With rev-vdW-DF2, we obtain for complex of Fe_Mo and a nearby H adatom in unsupported monolayer 2H-MoS₂ (remark: not checked against measurements) an association energy (isolated defects minus complex) for neutral pair from neutral constituents of 1.55 eV.
Calculations on a vacancy of S beside a vacancy of S across the layer in free-standing monolayer SnS (puckered) with rev-vdW-DF2 (remark: not checked against measurements) yield an association energy (isolated defects minus complex) for neutral pair from neutral constituents of 0.10 eV.
With hybrid DFT (HSE06), we obtain for Ir on Pt's site beside a vacancy of Se in free-standing monolayer 1T-PtSe2 (remark: depends on the cell's size; not checked against measurements) an association energy (isolated defects minus complex) for neutral pair from neutral constituents of 0.48 eV.
Calculations on a vacancy of Se beside a vacancy of Se in free-standing monolayer PdSe2 (pentagonal) with hybrid DFT (HSE06) (remark: not checked against measurements) yield an association energy (isolated defects minus complex) for neutral pair from neutral constituents of -0.13 eV.
With hybrid DFT (HSE06), we obtain for Mo-site Nb paired with a neighbouring Te vacancy in free-standing ML 2H-MoTe₂ (remark: not checked against measurements) an association energy (isolated defects minus complex) for neutral pair from neutral constituents of 0.20 eV.
With DFT (r2SCAN), we obtain for aluminum–molybdenum divacancy in monoclinic Al₈Mo₃ in #12 (unit cell angle β = 101°) (remark: not checked against measurements; uses lower magnetic states in which it wasn't relaxed) an association energy (isolated defects minus complex) for Al vacancy and Mo vacancy of 0.87 eV.
With DFT (PBEsol), we obtain for Al-Zr divacancy in Al3Zr in Pm-3m (remark: not checked against measurements) an association energy (isolated defects minus complex) for Al vacancy and Zr vacancy of -0.03 eV.
With RPBE, we obtain for an Al self-interstitial (Alᵢ) in cubic LiAl in #227 (remark: not checked against measurements; its lowest form is Al on Li's site plus Li interstitial) an association energy (isolated defects minus complex) for Al on Li's site and Li interstitial of 0.12 eV.
With hybrid DFT (HSE06), we obtain for Ta on W's site beside an adatom of H in free-standing monolayer 2H-WS2 (remark: the same atoms are lower as another defect; not checked against measurements) an association energy (isolated defects minus complex) for neutral pair from neutral constituents of 1.74 eV.
Calculations on W-site Co paired with a neighbouring Se vacancy in free-standing ML 2H-WSe₂ with r2SCAN+rVV10 (remark: not checked against measurements) yield an association energy (isolated defects minus complex) for neutral pair from neutral constituents of 1.49 eV.
Calculations on O_B next to an adsorbed H atom in freestanding single-layer h-BN with hybrid DFT (HSE06) (remark: the same atoms are lower as another defect; depends on the cell's size; not checked against measurements) yield an association energy (isolated defects minus complex) for neutral pair from neutral constituents of 4.83 eV.
Calculations on Mo-site Cr paired with a neighbouring Se vacancy in free-standing ML 2H-MoSe₂ with hybrid DFT (HSE06) (remark: not checked against measurements) yield an association energy (isolated defects minus complex) for neutral pair from neutral constituents of 0.54 eV.
Calculations on Al-Nb divacancy in Al3Nb in I4/mmm (D022 structure) with DFT (PBEsol) (remark: not checked against measurements) yield an association energy (isolated defects minus complex) for Al vacancy and Nb vacancy of 0.24 eV.
With DFT (r2SCAN), we obtain for Cu on Al's site paired with one Al vacancy in CuAl in C2/m (cell with β = 125°) (remark: not checked against measurements; its lowest form is Cu vacancy plus 2 × Cu on Al's site) an association energy (isolated defects minus complex) for Cu vacancy and 2 × Cu on Al's site of -0.11 eV.
With DFT (PBEsol), we obtain for aluminum-on-lutetium-site plus lutetium monovacancy pair in cubic Al₂Lu in #227 (remark: not checked against measurements) an association energy (isolated defects minus complex) for Lu vacancy and Al on Lu's site of -0.08 eV.
Calculations on aluminum-on-scandium-site plus scandium monovacancy pair in cubic Al₃Sc in #221 with DFT (PBEsol) (remark: not checked against measurements) yield an association energy (isolated defects minus complex) for Sc vacancy and Al on Sc's site of 0.01 eV.
With DFT (PBEsol), we obtain for aluminum-on-copper-site plus copper monovacancy pair in tetragonal CuAl₂ in #140 (remark: not checked against measurements) an association energy (isolated defects minus complex) for Cu vacancy and Al on Cu's site of 0.06 eV.
Calculations on palladium–aluminum divacancy in cubic PdAl in #198 with RPBE (remark: not checked against measurements) yield an association energy (isolated defects minus complex) for Al vacancy and Pd vacancy of 0.20 eV.
Calculations on aluminum-on-platinum-site plus platinum monovacancy pair in cubic PtAl₂ in #225 with DFT (PBEsol) (remark: not checked against measurements) yield an association energy (isolated defects minus complex) for Pt vacancy and Al on Pt's site of -0.04 eV.
Calculations on silicon-on-tantalum-site plus tantalum monovacancy pair in tetragonal Ta₂Si in #140 with DFT (PBEsol) (remark: not checked against measurements) yield an association energy (isolated defects minus complex) for Ta vacancy and Si on Ta's site of 0.70 eV.
With DFT (PBEsol), we obtain for tantalum–silicon divacancy in hexagonal TaSi₂ in #180 (remark: not checked against measurements) an association energy (isolated defects minus complex) for Si vacancy and Ta vacancy of 0.07 eV.
Calculations on aluminum-on-lanthanum-site plus lanthanum monovacancy pair in cubic Al₂La in #227 with RPBE (remark: not checked against measurements) yield an association energy (isolated defects minus complex) for La vacancy and Al on La's site of -0.01 eV.
Calculations on yttrium–silicon divacancy in orthorhombic YSi in #63 with RPBE (remark: not checked against measurements) yield an association energy (isolated defects minus complex) for Si vacancy and Y vacancy of 0.69 eV.
With DFT (PBEsol), we obtain for aluminum-on-gold-site plus gold monovacancy pair in monoclinic AuAl in #11 (unit cell angle β = 92°) (remark: not checked against measurements) an association energy (isolated defects minus complex) for Au vacancy and Al on Au's site of 0.15 eV.
Calculations on rhenium-on-aluminum-site plus aluminum monovacancy pair in orthorhombic Al₆Re in #63 with DFT (r2SCAN) (remark: not checked against measurements) yield an association energy (isolated defects minus complex) for Al vacancy and Re on Al's site of 0.05 eV.
Calculations on Al-Lu divacancy in Al3Lu in Pm-3m with RPBE (remark: not checked against measurements) yield an association energy (isolated defects minus complex) for Al vacancy and Lu vacancy of 0.01 eV.
With DFT (r2SCAN), we obtain for silicon-on-nickel-site plus nickel monovacancy pair in cubic Ni₃Si in #221 (remark: not checked against measurements; uses lower magnetic states in which it wasn't relaxed) an association energy (isolated defects minus complex) for Ni vacancy and Si on Ni's site of 0.14 eV.
With DFT (r2SCAN), we obtain for silicon-on-molybdenum-site plus molybdenum monovacancy pair in tetragonal Mo₅Si₃ in #140 (remark: not checked against measurements) an association energy (isolated defects minus complex) for Mo vacancy and Si on Mo's site of -0.22 eV.
Calculations on a vacancy of In beside a vacancy of Se in free-standing monolayer InSe with r2SCAN+rVV10 (remark: not checked against measurements) yield an association energy (isolated defects minus complex) for neutral pair from neutral constituents of 1.15 eV.
With rev-vdW-DF2, we obtain for Nb on Hf's site beside a vacancy of S in free-standing monolayer 1T-HfS2 (remark: depends on the cell's size; not checked against measurements) an association energy (isolated defects minus complex) for neutral pair from neutral constituents of 0.43 eV.
With DFT (r2SCAN), we obtain for Ta on Al's site paired with one Al vacancy in Al3Ta in I4/mmm (D022 structure) (remark: not checked against measurements) an association energy (isolated defects minus complex) for Al vacancy and Ta on Al's site of 0.30 eV.
Calculations on Si on Zr's site paired with one Zr vacancy in Zr2Si in I4/mcm with DFT (r2SCAN) (remark: not checked against measurements; its lowest form is Si vacancy plus 2 × Si on Zr's site; uses lower magnetic states in which it wasn't relaxed) yield an association energy (isolated defects minus complex) for Si vacancy and 2 × Si on Zr's site of 1.83 eV.